Relaxed structures from a DFT study of HfCp2Me2 adsorbed on hydroxylated monoclinic ZrO2(-111), with 4.5 bridging OH per nm²

They can include metastable forms and reference structures, such as a clean host or a free molecule. Learned potentials proposed many of the starting structures, and made any amorphous part.

A slab (C12H28HfO78Zr36), relaxed in r2SCAN+rVV10 with the first 45 atoms held:
155
Lattice="11.9703 0 0 -4.9808 11.1149 0 0 0 31" pbc="T T F"
H 0.136 2.003 5.001
H 6.455 5.707 5.001
H 0.808 9.414 5
H 7.439 2.711 5.131
H 1.79 6.416 5.131
H -3.862 10.115 5.135
O -0.314 2.757 5.399
O 6.005 6.461 5.4
O 0.357 10.167 5.4
O 7.946 3.331 5.665
O 2.297 7.037 5.664
O -3.355 10.739 5.665
O 10.665 0.424 6.316
O 5.014 4.129 6.315
O -0.636 7.834 6.316
O 4.149 0.677 6.63
O 8.146 0.699 6.563
Zr 9.684 2.355 6.648
O -1.501 4.382 6.631
O 2.496 4.404 6.561
Zr 4.033 6.059 6.648
O -3.155 8.109 6.562
O 4.819 8.087 6.63
Zr -1.617 9.764 6.647
Zr 3.741 2.632 7.046
Zr -1.91 6.337 7.046
Zr 4.411 10.042 7.046
Zr 6.226 0.108 7.101
Zr 0.575 3.813 7.1
Zr 6.894 7.518 7.101
O 1.75 2.014 7.175
O 8.07 5.719 7.178
O 2.42 9.424 7.178
Zr 0.501 0.4 7.405
Zr 6.821 4.106 7.405
Zr 1.17 7.811 7.405
O 5.89 2.14 7.743
O 0.24 5.845 7.743
O 6.559 9.55 7.743
O -0.659 2.231 8.026
O 5.661 5.936 8.027
O 0.011 9.641 8.027
O 8.57 3.07 8.241
O 2.919 6.775 8.241
O -2.731 10.48 8.24
O 3.798 3.015 8.986
O -1.855 6.72 8.992
O 4.467 10.419 8.99
O 6.686 0.193 9.316
O 1.031 3.904 9.318
O 7.359 7.607 9.323
O 0.241 0.313 9.545
O 6.562 4.02 9.547
O 0.91 7.727 9.545
Zr 5.563 2.029 9.844
Zr 6.232 9.439 9.845
Zr -0.096 5.741 9.854
O 4.245 0.465 10.005
O -1.407 4.169 10.017
O 4.917 7.873 10.011
Zr -0.285 2.341 10.166
Zr 6.039 6.047 10.171
Zr 0.387 9.75 10.167
Zr 8.617 3.552 10.263
Zr 2.97 7.261 10.259
Zr -2.681 10.97 10.257
O 9.74 1.722 10.413
O 4.094 5.431 10.421
O -1.559 9.141 10.421
Zr 8.425 0.157 10.587
Zr 2.774 3.866 10.579
Zr -2.866 7.565 10.599
O 1.774 1.881 10.874
O 8.097 5.578 10.889
O 2.448 9.282 10.885
O 7.299 1.988 11.112
O 1.654 5.704 11.106
O -3.995 9.405 11.118
O 4.538 2.877 11.44
O 5.212 10.29 11.444
O -1.111 6.591 11.456
O -0.232 2.819 12.194
O 6.089 6.541 12.198
O 0.459 10.267 12.187
O 8.986 3.64 12.392
O 3.346 7.368 12.397
O -2.315 11.096 12.391
O 8.097 0.044 12.694
O 2.447 3.755 12.681
O -3.213 7.455 12.708
Zr 1.521 1.788 13.016
Zr 7.844 5.476 13.022
Zr 2.199 9.186 13.021
O 0.269 0.18 13.268
Zr 7.767 2.081 13.331
O 6.585 3.878 13.261
Zr 2.107 5.792 13.314
O 0.932 7.594 13.252
Zr -3.539 9.501 13.31
Zr 4.597 3.263 13.377
Zr -1.061 6.969 13.421
Zr 5.269 10.666 13.384
O -1.465 8.966 13.725
O 9.836 1.508 13.805
Zr -1.352 3.539 13.785
O 0.197 5.177 13.811
O 4.186 5.22 13.799
Zr 4.969 7.24 13.791
Zr -0.679 10.969 13.76
O 5.839 1.49 13.867
O 6.513 8.901 13.876
O 3.317 1.769 14.12
O -2.328 5.439 14.085
O 3.99 9.167 14.122
O 0.393 2.568 14.768
O 6.716 6.263 14.769
O 1.04 9.962 14.771
O 8.649 3.136 15.036
O 2.98 6.832 15.04
O -2.654 10.539 15.053
H 0.907 3.204 15.276
H 7.249 6.897 15.263
H 1.555 10.576 15.306
H 1.863 0.187 15.418
H 8.208 3.899 15.429
H 2.552 7.588 15.459
H 0.056 8.033 15.709
C -0.628 7.341 16.189
H -2.504 8.525 16.217
C -1.988 7.616 16.494
H 0.674 5.622 16.734
C -0.3 6.086 16.767
C -2.484 6.542 17.267
C -1.443 5.591 17.418
H 1.498 9.057 17.518
H 8.484 6.446 17.659
H -2.068 10.389 17.707
H 1.96 7.411 17.941
H -1.512 4.661 17.961
C 1.39 8.281 18.286
Hf -0.749 7.716 18.658
C -1.86 9.939 18.668
H -3.695 8.733 19.063
H 1.874 8.659 19.193
H 0.168 10.71 19.158
C -2.715 9.057 19.38
C -0.685 10.111 19.434
H 0.306 5.377 19.791
C -0.378 6.133 20.192
H -1.279 5.601 20.518
C -2.062 8.685 20.575
C -0.805 9.331 20.603
H 0.082 6.553 21.092
H -2.44 8.005 21.323
H -0.055 9.22 21.371
